Q: What does r2SCAN give for the V_Si× defect in cobalt nickel silicide (CoNiSi2) (space group P2_1)?
A: The formation energy of a vacancy of the most electronegative species is 0.28 eV and the change in total supercell magnetisation on introducing a vacancy is 0.00 Bohr magnetons.

Q: What does r2SCAN give for the V_C× defect in Ti2BC (space group Pmma)?
A: The formation energy of a vacancy of the most electronegative species is 1.01 eV and the change in total supercell magnetisation on introducing a vacancy is 0.00 Bohr magnetons.

Task: estimate the r2SCAN result for the V_C× defect in hafnium tantalum carbide (Hf2Ta4C5) (space group C2/m).
Answer: formation energy of a vacancy of the most electronegative species 2.24 eV and change in total supercell magnetisation on introducing a vacancy 0.00 Bohr magnetons

Q: What does r2SCAN give for a neutral O vacancy in PtGe2O6 (space group Pbcn)?
A: The formation energy of a vacancy of the most electronegative species is 3.44 eV and the change in total supercell magnetisation on introducing a vacancy is 0.00 Bohr magnetons.

Task: estimate the r2SCAN result for the V_Pt× defect in intermetallic CaPt5 (space group P6/mmm).
Answer: formation energy of a vacancy of the most electronegative species 1.13 eV and change in total supercell magnetisation on introducing a vacancy 0.00 Bohr magnetons

Q: What does HSE06 give for the V_O× defect in beryllium rhodium oxide (BeRh2O4) (space group Pnma)?
A: The formation energy of a vacancy of the most electronegative species is 3.80 eV and the change in total supercell magnetisation on introducing a vacancy is 0.00 Bohr magnetons.

Q: What does HSE06 give for a neutral O vacancy in Rb4GeO3(O2) (space group P-1)?
A: The formation energy of a vacancy of the most electronegative species is 0.01 eV and the change in total supercell magnetisation on introducing a vacancy is 0.00 Bohr magnetons.